* reaction Rh(acac)(cod)* → Rh(cod)* + acac* on Rh(111) precovered with 10.2 H per nm², 1.57 nm² cell, acac: acetylacetonate, cod: 1,5-cyclooctadiene: optB88-vdW//rev-vdW-DF2 (remark: the same calculation in rev-vdW-DF2 missed its lab check on clean surfaces' barriers; DFT didn't follow the whole path) barrier height from the adsorbed reactant to the transition state 0.39 eV
* non-crystalline In–Ga–Zn oxide with [In]:[Ga]:[Zn] = 1:1:2, Zn atom (neighbours O at 1.87, 1.89 and 1.94 Å; nearest metal Ga at 2.94 Å; 2.23 Å from the defect) at interstitial H (charge +1; as a hydroxyl; nearest metals Zn at 2.2 Å, Zn at 2.5 Å, In at 2.6 Å, In at 2.8 Å and In at 2.8 Å): r2SCAN meta-GGA (remark: such values missed their lab check; a learned potential made the glass) C_Q(⁶⁷Zn) 50.0 MHz, EFG asymmetry parameter η 0.35
* CH$_{3}$CHCH adsorbed on Si-terminated TiSi$_{2}$(111) (Strukturbericht C54): r2SCAN+rVV10//rev-vdW-DF2 (remark: the same calculation in rev-vdW-DF2 missed its lab check) ΔE$_{form}$ (ref. CH$_{4}$(g) and H$_{2}$(g)) 2.62 eV
* Si(nPr)(OMe)3 adsorbed on dried amorphous SiO2, with strained, exposed Si and 1.4 free OH per nm², coverage 0.69 per nm², intact: r2SCAN+rVV10 (remark: one small patch, and a learned potential made the glass; the surface is metastable, as it has a lower form) E$_{def}$(surface) 2.43 eV, deformation energy of the adsorbate 3.08 eV, adsorbate-surface interaction energy E$_{int}$ at the adsorbed geometry -7.61 eV, nonlocal dispersion contribution to the adsorption energy -0.53 eV
* Ti–Zr pair (neutral atoms, isolated), lowest electronic state found, spin-unrestricted: scalar-relativistic PBE0 (remark: unlike r2SCAN's) excess of α over β electrons at an interatomic distance of 1.2 Å 2, excess of α over β electrons at an interatomic distance of 1.3 Å 2, excess of α over β electrons at an interatomic distance of 1.4 Å 2, excess of α over β electrons at an interatomic distance of 1.5 Å 2, excess of α over β electrons at an interatomic distance of 1.6 Å 2
* Al adatom on freestanding 1H-MoS$_{2}$ (monolayer, ε = 4% biaxial tension) with one S vacancy on each side, nearest to each other: rev-vdW-DF2 on r2SCAN+rVV10 geometries (remark: the same calculation in r2SCAN+rVV10 missed its lab check) binding energy at the global-minimum site with respect to the free atom, positive if bound 3.24 eV, E$_{TS}$ (through-sheet penetration, free atom = 0) -1.51 eV, energy at the most stable site relative to an adatom on the pristine sheet -1.16 eV, energy at the through-sheet saddle point with respect to an adatom on the defect-free sheet 0.57 eV
* an O vacancy near the interface of amorphous Al2O3 on amorphous In3GaZn2O8, 2.1 Å into the amorphous Al2O3 from interface 2, total charge +1, reaction: H in the O vacancy → the vacancy + H on a nearby anion: r2SCAN meta-GGA (remark: one path at one site in one model; the products have a lower arrangement; only H's modes are counted, with one too many at the saddle; not checked against measurements) ZPE(TS) − ZPE(initial state), H isotope 0.016 eV, ΔE$_{ZPE}$‡ (forward, D) 0.011 eV, change in reverse barrier height due to zero-point energy, H case -0.095 eV, zero-point energy correction to the reverse barrier for deuterium -0.067 eV, ZPE correction to ΔE$_{rxn}$ with ordinary hydrogen (protium) 0.111 eV, zero-point energy contribution to ΔE of reaction, with deuterium 0.078 eV
* N–Ne pair (neutral atoms, isolated), lowest electronic state found, spin-unrestricted: scalar-relativistic r2SCAN excess of α over β electrons at an interatomic distance of 0.07 Å 1, excess of α over β electrons at an interatomic distance of 0.1 Å 1, excess of α over β electrons at an interatomic distance of 0.125 Å 1, excess of α over β electrons at an interatomic distance of 0.15 Å 1, excess of α over β electrons at an interatomic distance of 0.2 Å 1, excess of α over β electrons at an interatomic distance of 0.25 Å 3
* K–Mn pair (neutral atoms, isolated), lowest electronic state found, positive if the Mn end is positive: scalar-relativistic r2SCAN dipole moment function μ(R) at R = 1.1 Å 1.34 D, dipole moment function μ(R) at R = 1.2 Å 1.04 D, dipole moment function μ(R) at R = 1.3 Å 0.34 D, dipole moment function μ(R) at R = 1.4 Å -0.47 D, dipole moment function μ(R) at R = 1.5 Å -1.72 D, dipole moment function μ(R) at R = 1.6 Å -4.90 D
* H$_{3}$PO$_{4}$-mediated Si–O bond hydrolysis in Si(OSiH$_{3}$)$_{3}$–OSiH$_{3}$ (SiO$_{2}$ cluster model) in water, 3 further explicit waters, etchant at 1 mol/L, an alternative to the lowest path found, associative path: PBE0-D3(BJ)/SMD//B3LYP-D4 (remark: this method missed its lab check) maximum Gibbs energy rise from the reactants or any minimum to a later transition state at 25 °C 92.5 kJ/mol
* Mo(110) with half a monolayer of O adsorbed at three-fold hollows in a (2×1) pattern, C atom (bonded to 3 H and O; C-O 1.45 Å; one of 2 alike) of intact adsorbed Hf(OMe)4, coverage 0.89 per nm²: r2SCAN ΔSCF on r2SCAN+rVV10 geometries (remark: not checked against measurements) core-level C 1s binding-energy shift (relative to C bonded to 3 H and O in gaseous Hf(OMe)4, after adding the adsorbate-free surface's work function) -1.06 eV, initial-state part of the C 1s shift (relative to C bonded to 3 H and O in gaseous Hf(OMe)4, after adding the adsorbate-free surface's work function) 1.27 eV, final-state (screening) part of the C 1s shift (relative to C bonded to 3 H and O in gaseous Hf(OMe)4, after adding the adsorbate-free surface's work function) -2.33 eV
* gas-phase dissociative ionization e⁻ + In(C5Me5)Me → InMe + C5Me5⁺ + 2 e⁻: ωB97M-V//ωB97X-D3(BJ) (remark: not checked against measurements) 0 K thermochemical threshold energy 7.78 eV
* Sc$_{2}$O$_{3}$ (amorphous), reaction Sc-O + H2O → Sc-OH + H-O of one molecule with one Sc-O bond, at one 2.31 Å bond picked as typical, with the attacked Sc bonded to 7 O, and the leaving O to 4 Sc at angles of 90°, 100° and 132° to the bond, at the transition state: r2SCAN+rVV10 (remark: a learned potential made the glass; other bonds change too; a higher saddle may lie on the way) distance between the attacked Sc and the leaving O 2.58 angstrom, Sc(attacked)–O(molecule) distance 2.71 angstrom, internuclear distance r from the transferred H to the O of the attacking molecule 1.00 angstrom, leaving O–transferred H separation 1.64 angstrom
* the product complex of the gas-phase ligand exchange HfI4 + Si2H6 → HfHI3 + SiH3SiH2I, singlet: ωB97X-D3(BJ) Si–I distance (bond formed in the reaction) 2.43 angstrom, MBO of the Si–I bond that forms in the reaction 1.15
* InGaZnO$_{4}$ (amorphous, low density, 5.53 g/cm³), 10 non-hydroxyl O atoms (those within 4 Å of the defect) at interstitial H (charge -1; as a hydroxyl; nearest metals Zn at 2.4 Å, In at 2.5 Å, In at 2.5 Å, In at 2.6 Å and Ga at 2.9 Å): r2SCAN meta-GGA (remark: not checked against measurements; a learned potential made the glass; it may ionize in a larger cell; metals trap two of the electrons, and in HSE06 such forms are almost never as stable as charge +1; without the cell's charged background, about 0.2 eV higher per unit of positive charge) mean initial-state chemical shift in O 1s binding energy with respect to the same sites in the defect-free host -0.03 eV
* gaseous RhCl2⁺, quintet, cation of: rhodium dichloride: B2GP-PLYP-D3(BJ)//ωB97X-D3(BJ) (remark: a ground state's spin is unsure) electronic energy of the S = 1 state relative to the S = 2 state 0.13 eV
* a Si vacancy near the interface of pseudomorphic Si0.75Ge0.25 on Si(001), 7.6 Å into the Si0.75Ge0.25 from interface 1, at a site bonded to 1 Ge + 3 Si: HSE06 hybrid DFT (remark: one site in one model; one charge is only metastable; this method missed its lab check) trap energy E$_{T}$ − E$_{V}$ for the +2/+1 transition, with respect to the Si$_{0.75}$Ge$_{0.25}$ valence band -0.19 eV, energy from the +2/+1 defect transition level up to the Si$_{0.75}$Ge$_{0.25}$ CBM 1.10 eV, Fermi energy relative to the Si VBM at which charge states +2 and +1 are equally stable 0.07 eV, (+2/+1) charge transition level below the CBM of Si 1.06 eV, trap energy E$_{T}$ − E$_{V}$ for the +1/0 transition, with respect to the Si$_{0.75}$Ge$_{0.25}$ valence band -0.13 eV, energy from the +1/0 defect transition level up to the Si$_{0.75}$Ge$_{0.25}$ CBM 1.05 eV
* non-crystalline In–Ga–Zn oxide with [In]:[Ga]:[Zn] = 5:1:3, In atom (bonded to 5 O at 2.01 to 2.53 Å), defect-free, quenched sample 4: HSE06 on r2SCAN geometries (remark: such values missed their lab check, which had only other elements; a learned potential made the glass) ¹¹⁵In NQCC (C_Q) 198 MHz
* (10$\bar{1}$4)[1$\bar{2}$10] symmetrical tilt boundary in hexagonal close-packed hafnium: PBEsol with spin–orbit coupling + Landauer transport (remark: the same calculation in r2SCAN missed its lab check) specific resistance (resistance × area) 2.84 fΩ m², mean electron reflection probability 62.0 %, specific Landauer conductance (per unit area) 0.2187 ×10¹⁵ S/m²
* cyclo[CCHCHCHCH](ads) on TaSi$_{2}$(10$\bar{1}$2), Si-terminated: RPBE//rev-vdW-DF2 (remark: the same calculation in rev-vdW-DF2 missed its lab check) ΔE$_{form}$ (ref. CH$_{4}$(g) and H$_{2}$(g)) 6.72 eV
* bare Co(0001), Si atom (in C2H6Si; bonded to 2 C, and to 3 Co of the surface) of reacted SiMe3Cl (split into C2H6Si (on Co), CH3 (on Co) and Cl (on Co)), coverage 1.19 per nm²: r2SCAN ΔSCF on r2SCAN+rVV10 geometries (remark: its lab check passed, but had no case like this; other products may be lower) Si 2p3/2 XPS peak position on a Fermi-referenced binding-energy scale calibrated with one measured line 99.16 eV
* Ni1 Si1 (Pnma), P$_{i}$, most stable site, P takes a site of Ni and pushes that atom out, P next to 3 Ni and 4 Si, host Ni displaced off the lattice sites: r2SCAN meta-GGA (remark: rough, from a coarse k-mesh) defect relaxation volume 17.8 Å^3
* aqueous cleavage of the Si-O bond of SiH-O at a corner of the cage Si4O6, whose other corners bear H (a cluster model of hydrogen silsesquioxane) by acid hydrolysis with H3O⁺, 3 further explicit waters, etchant at 1 mol/L, associative path: ωB97M-V/SMD//B3LYP-D4 (remark: this method missed its lab check; probably too high, as the hydronium must stay beside the bond) reactant complex (RC) electronic energy relative to infinitely separated reactants -25.7 kJ/mol, electronic energy change from the separated reactants to the first transition state (forming the Si-O bond) -7.8 kJ/mol, electronic energy ΔE of the addition intermediate referenced to the free reactants -8.4 kJ/mol, TS2 electronic energy referenced to the free reactants (Si-O bond-breaking step involving 2 H transfers) 3.3 kJ/mol, electronic energy of the post-reaction complex with respect to the separated reactants -85.8 kJ/mol
* gaseous NiO: r2SCAN-D4//PBE0-D3(BJ) energy of the broken-symmetry singlet relative to the triplet 39.0 kJ/mol